VLaO₃ [Pnma, #62], -1% biaxial strain in the (001) plane by PBE → maximum distance from O to its first-shell neighbors 2.012 Å, out-of-plane strain normal to (001) 0.944 %
ordered Hf₀.₅Zr₀.₅O₂ [Pc, #7], -0.75% biaxial strain in the (100) plane by PBE → maximum distance from O to its first-shell neighbors 2.266 Å, out-of-plane strain normal to (100) 0.560 %
SnSi₂O₆ [C222, #21], +1.5% biaxial strain in the (100) plane by PBE → maximum distance from O to its first-shell neighbors 1.634 Å, out-of-plane strain normal to (100) -1.285 %
V₂Ca₂O₅ [Pbam, #55] by PBE (remark: not the ground state) → maximum distance from O to its first-shell neighbors 1.954 Å
ordered Mg₀.₅Zn₀.₅O [Pmma, #51] by PBE+D3(BJ) → maximum distance from O to its first-shell neighbors 2.159 Å
ordered Ge₀.₅Si₀.₅O₂ [Cmmm, #65], +2.4% uniaxial strain along [100] by PBE → maximum distance from O to its first-shell neighbors 1.969 Å, mean lateral strain ε_lat -0.240 %
In₂GeSiO₇ [Cm, #8], -2.4% biaxial strain in the (010) plane by PBE → maximum distance from O to its first-shell neighbors 1.774 Å, out-of-plane strain normal to (010) 2.736 %
Si2CO6 [C2], -2% uniaxial strain along [010] by PBE → maximum distance from O to its first-shell neighbors 1.622 Å, mean lateral strain ε_lat 0.499 %
ordered Sn₀.₂₅Ge₀.₇₅O₂ [P2, #3], -2% uniaxial strain along [001] by PBEsol → maximum distance from O to its first-shell neighbors 2.108 Å, mean lateral strain ε_lat 0.641 %
Cu₅Na₃O₄ [Cm, #8], -2.4% biaxial strain in the (001) plane by PBEsol → maximum distance from O to its first-shell neighbors 1.853 Å
Li₃PO₄ [Pnma, #62], -3% biaxial strain in the (001) plane by PBEsol → maximum distance from O to its first-shell neighbors 1.551 Å, out-of-plane strain normal to (001) 2.281 %
Li2GaAlO4 [Pc], +2% biaxial strain in the (001) plane by PBEsol → maximum distance from O to its first-shell neighbors 2.062 Å, out-of-plane strain normal to (001) -1.337 %